First-principles data

According to MS0, Fe7Ir in I4/mmm, #139 has a density of states N(E) averaged over approximately EF ± 0.2 eV of 0.743 states/eV per atom, a spin polarization ratio near the Fermi energy of 37.71 % and a maximum local spin moment of 2.540 μ_B.
According to DD-r2SCANH, Ta2SnO6 in C2/c, #15 (+2% axial strain in the [010] direction) has a computed bandgap of 3.61 eV.
According to HSE06, Ba4MgO5 in I4/m has an average volume per atom of 18.7 Å³ per atom.
According to optB86b-vdW, SrIr2P2 in I4/mmm, #139 (+3% axial strain in the [110] direction) has a density of states N(E) averaged over approximately EF ± 0.2 eV of 0.433 states/eV per atom, a total energy per atom referenced to zero strain of 12.31 meV atom⁻¹ and an applied uniaxial stress (σ > 0 for tension) of 7.049 GPa.